Simulation summary

[PBEsol] Nb2CN (Cmc21, No. 36), neutral V(N) center, 32-site supercell: density of states within about 0.4 eV of the Fermi level = 0.500 states/eV per atom
[SOGGA] BaMnP2S8 (P-3, No. 147), As(P) center, substituted fraction x = 1/6: net spin moment of the cell = 8.994 μB, largest spin moment on one atom = 2.772 μB
[r2SCAN] NiAuBi3 (P21/m, No. 11): density of states within about 0.4 eV of the Fermi level = 0.418 states/eV per atom, shear modulus (Hill average) = 15.37 GPa, Young's modulus (Hill average) = 41.95 GPa, Poisson's ratio (Hill average) = 0.364, longitudinal speed of sound in a polycrystal = 2.479 km/s, transverse speed of sound in a polycrystal = 1.145 km/s
[PBEsol] SrVNiAs2 (I-4m2), neutral Ni vacancy, 25-atom cell, from the pure elements: formation energy = 1.33 eV
[r2SCAN] NiAlNO(101) surface (P4/nmm, No. 129), 12.5 Å thick film: density of states within about 0.2 eV of the Fermi level = 0.244 states/eV per atom
[r2SCAN] PdCoSb4 (P21/c, No. 14): volume = 21.6 Å³ per atom
[HSE06] Mn2Zr2CGe2(100) surface (I4/mmm, No. 139), 9.5 Å thick film: theoretical band gap = 0.00 eV
[PBEsol] Ba4GeBr4 (C2/m, No. 12), neutral V(Ba) center (next to 5 Br and 1 Ge), relative to the pure elements, supercell of 27 atoms: formation energy = 2.33 eV
[HISS] Mg4Sc3Ag(110) surface (P4/mmm, No. 123), 4.9 Å thick film: work function = 3.66 eV
[HSE06] TlGeSbBr6 (P312), (11-20) surface, 14.3 Å film: ionization energy = 6.64 eV
[r2SCAN] TlCuPSe3 (P21/c, No. 14), Mg(Tl) center, substituted fraction x = 1/8: lattice constant a = 7.542 Å, lattice constant b = 9.511 Å, lattice constant c = 11.31 Å, change in volume per atom = 0.938 %
[PBEsol] Fe7Co5PdNi (P4mm, No. 99), Ru(Co) center (site 3 of 5), 10% Ru-doped: density of states within about 0.4 eV of the Fermi level = 1.001 states/eV per atom, spin polarisation near the Fermi level = -56.47 %, net spin moment of the cell = 57.47 μB, largest spin moment on one atom = 2.893 μB
[PBEsol] CrGe (chromium monogermanide) (P6/mmm, No. 191), (10-10) slab, 10.0 Å thick film: work function = 4.50 eV
[r2SCAN] Cu2InAlSe4 (I-42m, No. 121): hole mass (harmonic mean over directions) = 0.253 m_e
[r2SCAN] YRh2As2(100) surface (P4/nmm, No. 129), 4.2 Å thick film: theoretical band gap = 0.00 eV
[SevenNet-0 (machine-learned potential)] YNbAsO (P4/nmm, No. 129): shear modulus (Hill average) = 25.51 GPa, Young's modulus (Hill average) = 64.08 GPa, elastic constant C11 = 107.8 GPa, elastic constant C12 = 45.81 GPa, elastic constant C13 = 18.68 GPa, elastic constant C33 = 51.20 GPa